Within HSE06, Na3LaBi2 (space group P-3m1) is found to have a calculated minimum direct energy gap of 1.12 eV.

Within PBE, YFe2B2 (space group I4/mmm, tetragonal) (compare: mixture) is found to have a PBE band gap of 0.00 eV.

Within r2SCAN+U+rVV10 fit to orders, mean field, Cr2TaO6 (space group Pna2_1, orthorhombic) is found to have a Curie temperature T_C in the mean-field approximation (energy-mapping method) of 707 K.

Within r²SCAN, Li2ZnSiS4 (space group I-42m, tetragonal) is found to have a mass per unit volume of 2.56 g/cm³ and a cohesive energy of 3.79 eV/atom.

Ca2MnGeO6 (space group P2_1/c, monoclinic) was studied in r2SCAN+U, where its volume per atom equals 10.4 A^3/atom.

Within r²SCAN, SrCrO3 (space group P4/mmm, tetragonal) is found to have a mass per unit volume of 5.62 g/cm³, a cohesive energy of 5.44 eV/atom and a D(E_F) of 0.12 per eV per atom.

Within r²SCAN, Hg3Cd2O4 (space group C2/m, monoclinic) is found to have a total magnetic moment per atom of 0.00 μB per atom.

Li2CaSn (space group P6_3mc, hexagonal) was studied in HSE06, where its formation enthalpy equals -0.52 eV/atom.